First-principles data

compound	symmetry	system	method	remark	result
amorphous 3:1:2 indium-gallium-zinc oxide	-	In atom (bonded to 5 O and 1 H; to 6 O without the defect; 1.87 Å from the defect) at an O vacancy with one H 4.0 Å away (charge -1; as H on metal; the missing O was bonded to 2 In and 2 Zn; the metals nearest to the vacant site are In at 1.3 Å, In at 1.7 Å, In at 2.8 Å, Zn at 3.8 Å and Ga at 3.8 Å)	LAK on r2SCAN geometries	such values missed their lab check, which had only other elements; a learned potential made the glass; metals trap two of the electrons, and in HSE06 such forms are almost never as stable as charge +1	quadrupole coupling constant C_Q of ¹¹⁵In 111 MHz
MgO	Fm-3m	Co on Mg's site, net spin 2 μB at charge +1 and 3 μB at charge 0, in a metastable form at charge +1	DD-r2SCAN	a lower electronic state was found; such values missed their lab check	luminescence band width at 0 K for capture of an electron by the defect with charge +1 0.84 eV
CH3CH(CH3)OH* dissociation to CH3CH(CH2)OH* + H* on PF3/Ru(0001) with 2.9 PF3 species/nm²	-	simulation cell of 1.02 nm² in the surface plane	rev-vdW-DF2	this method missed its lab check on clean surfaces' barriers	ETS − EIS, with the adsorbed reactant as initial state 0.58 eV; transition-state energy relative to that on the clean surface, both referenced to the gas phase -0.20 eV
gas-phase dissociation Mo(C2Me2)(CO)5 → Mo(CO)5 + MeC≡CMe	-	C2Me2: 2-butyne	B2GP-PLYP-D3(BJ)//ωB97X-D3(BJ)	not checked against measurements	dissociation energy at 0 K 1.22 eV
first transition state for hydrolysis of the Al-P bond of the AlP cluster model AlCl2(H2O)-PH2 in aqueous solution	-	3 further explicit waters, in pure water, hydrolysis; at this point: H transfer	ωB97M-V/SMD//B3LYP-D4	-	Al-P WBO (bond to leaving group) 0.71; net atomic charge of the aluminum centre from intrinsic atomic orbitals 1.05 e; IAO atomic charge on the departing P atom -0.06 e
reactant complex of the gas-phase abstraction Cu(hfac)(vtms) + CH3 → Cu(Si(CH2)(CH3)2(CHCH2))(hfac) + CH4	-	doublet; hfac: hexafluoroacetylacetonate, vtms: vinyltrimethylsilane, SiC5H12	PW6B95-D3(BJ)//ωB97X-D3(BJ)	not checked against measurements	relative enthalpy at 298 K (vs. separated reactants) -29.4 kJ mol⁻¹
orthorhombic Sb2Se3	-	vanadium dopant on a Sb site, at the 4c position, 5 × Se at ⟨d⟩ = 2.84 Å	DD-RSH-CAM	this method missed its lab check on levels	0–0 transition energy for electron capture starting from charge state 0 0.93 eV; lattice relaxation energy for electron capture by the 0 charge state 0.44 eV; average vibrational quantum for electron capture by a centre of charge 0 21 meV; lower limit on the Huang–Rhys factor for electron capture by a center of charge 0 20.8; classical energy barrier to non-radiative electron capture by the defect in charge state 0 0.13 eV; free-to-bound emission peak (radiative electron capture, initial q = 0) 0.49 eV
wet-etch step in which aqueous F⁻ breaks the Ta-O bond of the Ta2O5 cluster model TaO(OH)2-OTaO(OH)2	-	with 2 extra explicit water molecules and 1 M etchant, route where the new group first attaches to the metal	ωB97M-V/SMD//B3LYP-D4	this method missed its lab check; in ωB97M-V/SMD it lies below a neighboring minimum, so is no barrier from that side; includes the metal's uptake of water; the metal may hold too few waters; forms with a further bridge, which can be much lower, were left out	relative free energy of TS2 at 25 °C (Ta-O cleavage, separated reactants taken as zero) -55.4 kJ mol⁻¹
BF3 adsorbed on Si0.5Ge0.5(100) with OH on the Si and H on the Ge of each dimer, on alternate sides of the row	-	coverage 0.82 × 10¹⁴ cm⁻², molecular state	r2SCAN+rVV10	one random arrangement of the alloy	shortest bond from adsorbate B to surface O 1.61 Å; largest change in d(B–F) from the free to the adsorbed molecule 0.071 Å
(2×1)-reconstructed Ge(100) surface with each dimer atom capped by a single H	-	etch step (*Ge)2(*GeH)Ge(OCH3) + H2O(g) → (*Ge)2Ge(OCH3)(OH) + *GeH2 (H2O breaking the Ge-Ge dimer bond), periodic slab with a lateral area of 1.28 nm²	r2SCAN+rVV10	this method missed its lab check on barriers	activation energy from the adsorbed state 1.28 eV; transition-state energy minus the sum of the isolated reactant energies 0.84 eV; reverse activation barrier 1.02 eV
layered hexagonal (held flat) ZnO with Be on 8.33% of the cation sites	-	clamped to the wurtzite phase's (0001) plane at -2% biaxial strain, one quasi-random Zn44Be4O48 cell	HSE06 on r2SCAN+rVV10 geometries	not checked against measurements	energy relative to the wurtzite film 328.4 meV per formula unit
amorphous 2:1:3 indium-gallium-zinc oxide	-	O atom (neighbours Ga at 1.90 Å (which has 4 O), Zn at 2.04 Å (4 O), Zn at 2.19 Å (4 O), In at 2.21 Å (5 O); 2.19 Å from the defect) at an O vacancy (charge 0; the missing O was bonded to 3 In and 1 Zn; nearest metals In at 2.2 Å, In at 2.3 Å, Zn at 2.4 Å, Zn at 3.2 Å and Zn at 3.2 Å)	HSE06 on r2SCAN geometries	such values missed their lab check; a learned potential made the glass; it may ionize in a larger cell; includes a lasting rearrangement of the glass	nuclear quadrupole coupling constant C_Q of ¹⁷O -2.55 MHz; asymmetry parameter η of the electric field gradient tensor 0.86
germanium substituting for zinc together with added hydrogen near the amorphous HfO2/amorphous InGaZn4O7 interface	-	1.7 Å into the a-InGaZn4O7 from interface 1	DFT-HSE06	one site in one model; not checked against measurements	H binding energy relative to interstitial H 5.8 Å into a-InGaZn4O7, positive if bound, EF at the VBM of a-InGaZn4O7 0.51 eV; E_bind (> 0 if bound) relative to interstitial H 5.8 Å into amorphous InGaZn4O7, EF at CBM (a-InGaZn4O7) 0.51 eV
indium gallium oxide (amorphous, 1 In per 1 Ga)	-	O atom (bonded to 2 In and 1 Ga; 3.92 Å from the defect) at an O vacancy (charge +2; the missing O was bonded to 1 In and 2 Ga; nearest metals Ga at 1.9 Å, Ga at 2.1 Å, In at 2.4 Å, In at 3.4 Å and In at 3.6 Å)	DFT-r2SCAN	such values missed their lab check; a learned potential made the glass	nuclear quadrupole coupling constant C_Q of ¹⁷O 5.68 MHz; asymmetry parameter η of the electric field gradient tensor 0.46
the gas-phase abstraction Co(Me-amd)2 + OH → Co(CH3NC(CH3)NCH2)(Me-amd) + H2O	-	Me-amd: N,N'-dimethylacetamidinate	ωB97X-D3(BJ)	spin-contaminated	first product's Hirshfeld charge on cobalt 0.28 e
indium zinc oxide (amorphous, 1 In per 1 Zn)	-	In atom (with a share of the trapped electrons; neighbours O at 2.15, 2.29, 2.29, 2.36 and 2.38 Å; nearest metal Zn at 2.79 Å; 3.97 Å from the defect) at an O vacancy holding one H (charge -1; as H on metal; the missing O was bonded to 1 In and 2 Zn; nearest metals Zn at 1.8 Å, In at 2.4 Å, Zn at 2.4 Å, In at 3.4 Å and Zn at 3.7 Å)	r2SCAN ΔSCF	not checked against measurements; a learned potential made the glass; it may ionize in a larger cell; metals trap two of the electrons, and in HSE06 such forms are almost never as stable as charge +1; without the cell's charged background, about 0.2 eV higher per unit of positive charge	In 3d core-level binding energy shift relative to the In average in the defect-free film -0.73 eV
monoclinic ZrO2	P21/c	N on O's site next to Sr on Zr's site, in its lowest form at each charge	DFT-HSE06	not checked against measurements	ε(3+/2+) − Ev 1.25 eV; pressure coefficient of ε(+3/+2) − EV 9 meV/GPa; pressure dependence of the (+3/+2) level depth below EC, d(EC − ET)/dP -12 meV/GPa
wurtzite AlN co-doped with Ga (4.17% of cation sites) and Lu (4.17% of cation sites)	-	zero stress, single Al44Ga2Lu2N48 SQS, lowest-energy unconstrained switching path found, 48 f.u. reversed	r2SCAN+rVV10	-	transition-state volume per cation 21.68 Å³; ratio of lattice constants c/a at the transition state 1.615; calculated E_gap (at the transition state) 4.09 eV
zinc-blende ZnS	F-43m	Sn dopant on a Zn site, charge 0, atom: S with 3 Zn at 2.30 to 2.32 Å and 1 Sn at 2.69 Å, 2.7 Å from the defect	PBEsol ΔSCF on r2SCAN geometries	such values missed their lab check, which had only other elements	change in sulfur 2p binding energy from its perfect-crystal value -0.55 eV
indium zinc oxide (amorphous, 1 In per 3 Zn)	-	In atom (bonded to 5 O; 3.64 Å from the defect) at an O vacancy holding two H (charge +2; as one H on metal and a hydroxyl; the missing O was bonded to 3 In and 1 Zn; nearest metals Zn at 1.7 Å, In at 2.0 Å, In at 2.6 Å, In at 3.0 Å and In at 3.6 Å)	LAK on r2SCAN geometries	such values missed their lab check, which had only other elements; a learned potential made the glass	quadrupole coupling constant C_Q of ¹¹⁵In 259 MHz
ordered Hf0.5Zr0.5O2	Pc	N dopant on an O site neighboring a N dopant on an O site, polar orthorhombic phase, Hf and Zr in alternate (001) planes, charge -1, spin 1/2, on the O site with 2 Hf and 1 Zr at a mean 2.11 Å and the O site with 2 Hf and 2 Zr at a mean 2.19 Å, about C1 symmetry, nucleus: O with 2 Hf at 2.04 to 2.16 Å and 1 Zr at 2.15 Å, 2.68 Å from the atom with the most spin	DFT-HSE06	this charge is never the stable one	smallest-magnitude principal value of the ¹⁷O hyperfine tensor -7.13 MHz; intermediate-magnitude principal value of the ¹⁷O hyperfine tensor -7.18 MHz; largest-magnitude principal value of the ¹⁷O hyperfine tensor -28.4 MHz; A_iso^core(¹⁷O) 5.71 MHz
gallium zinc oxide (amorphous, 1 Ga per 5 Zn)	-	O atom (bonded to 1 Ga and 3 Zn at 1.85 to 2.23 Å), quenched sample no. 4, free of defects	HSE06 on r2SCAN geometries	such values missed their lab check; a learned potential made the glass	nuclear quadrupole coupling constant C_Q of ¹⁷O 4.01 MHz
alpha-quartz GeO2	P3121	F on O's site next to Si on Ge's site, charge 0, spin 1/2, about C1 symmetry	DD-PBE0 on HSE06 geometries	this charge is never the stable one	total spin population on the F atoms 0.09 electrons; total spin population on the Ge atoms 0.53 electrons; total spin population on the O atoms 0.38 electrons; total spin population on the Si atoms 0.00 electrons
gas-phase oxidative-addition pathway from IrH(CO)3 + SiH2Cl2 to IrH(SiH2Cl)Cl(CO)3	-	-	ωB97X-D3(BJ)	-	r(Si···Cl) in the product (cleaved bond) 2.97 Å; MBO of the broken Si–Cl bond in the product 0.14; Ir–Si internuclear separation for the product's new bond 2.39 Å; MBO of the newly formed Ir–Si bond in the product 0.75; Ir–Cl internuclear separation for the product's new bond 2.38 Å; MBO of the newly formed Ir–Cl bond in the product 0.67
wurtzite ZnO	P63mc	Pd on Zn's site, charge -1, spin 1/2, about Cs symmetry	PBEsol on HSE06 geometries	-	total spin population on the O atoms 0.32 electrons; total spin population on the Pd atoms 0.61 electrons; total spin population on the Zn atoms 0.06 electrons
gaseous SnMe2Et	-	name: ethyldimethyltin	G0W0@ωB97X-D3(BJ)//ωB97X-D3(BJ)	not checked against measurements	binding energy of occupied level 7, counted from the highest, with levels of like energy grouped 13.7 eV; binding energy of occupied level 8, counted from the highest, with levels of like energy grouped 14.0 eV; binding energy of occupied level 9, counted from the highest, with levels of like energy grouped 14.2 eV; binding energy of occupied level 10, counted from the highest, with levels of like energy grouped 15.1 eV; binding energy of occupied level 11, counted from the highest, with levels of like energy grouped 15.2 eV; binding energy of occupied level 12, counted from the highest, with levels of like energy grouped 20.0 eV
homogeneous gas-phase protolytic reaction between Sn(CH3)F3 and HF producing SnF4 and CH4	-	-	CCSD(T)//ωB97X-D3(BJ)	-	enthalpy change of the reaction at 298 K -15.2 kJ mol⁻¹
CoSi2	Fm-3m	Os on Si's site, rich limits set by the pure elements or spontaneous vacancies, ignoring other compounds	RPBE on r2SCAN geometries	not checked against measurements	heat of solution of bulk osmium at the Co-rich limit 0.31 eV; heat of solution of bulk osmium at the Si-rich limit 0.93 eV
reactant complex of the gas-phase reaction Ti(N(CH3)2)4 + cyclo[NHSiH2NHSiH2] → Ti(NHSiH2NHSiH2N(CH3)2)(N(CH3)2)3	-	singlet; second reactant: a molecular model of a silazane ring of two Si; surface modeled: silicon nitride	ωB97X-D3(BJ)	-	r(Si–N) for the bond made in the reaction 1.81 Å; Si-N MBO (bond formed on reaction) 0.84
CH3N on the Al/Ru-terminated (110) surface of RuAl	-	-	rev-vdW-DF2	-	shortest N–Al bond length between adsorbate and surface 1.90 Å; shortest N–Ru bond length between adsorbate and surface 2.02 Å; length of the C–H bond in the adsorbed state 1.10 Å; length of the C–N bond in the adsorbed state 1.46 Å
bare Co(0001)	-	C atom (bonded to H and 2 C, and to 2 Co of the surface; one of 2 alike) of intact adsorbed RuCp2, coverage 1.19 per nm²	PBEsol ΔSCF on r2SCAN+rVV10 geometries	not checked against measurements; partly dissociated, with a bond stretched by over 18%; at best metastable, as a reacted form is lower	C 1s core-level shift relative to C bonded to H, 2 C and Ru in gas-phase RuCp2 (adsorbate-free surface's work function added) -0.69 eV
gallium zinc oxide (amorphous, 5 Ga per 1 Zn)	-	Zn atom (bonded to 4 O; 3.76 Å from the defect) at an O vacancy with one H 2.1 Å away (charge -1; as H on metal; the missing O was bonded to 3 Ga; the metals nearest to the vacant site are Ga at 1.5 Å, Ga at 1.7 Å, Ga at 2.5 Å, Ga at 3.5 Å and Zn at 3.5 Å)	HSE06 on r2SCAN geometries	such values missed their lab check; a learned potential made the glass; metals trap two of the electrons	⁶⁷Zn quadrupole coupling C_Q (eQV_zz/h) 28.8 MHz